Calculated properties

Calculations on neutral Se on the Bi site (site 1 of 6) in Bi₆TeSe₅ [P3m1, #156] (36-atom cell, chemical potentials of the pure elements) with PET-OMAD-S+D3(BJ) (machine-learned potential) yield a formation enthalpy of -0.35 eV.
With DFT (LDA), we obtain for AuSn₄ (110) [Ccce, #68] (thickness t = 5.7 Å) a surface energy per unit area of 0.55 J/m².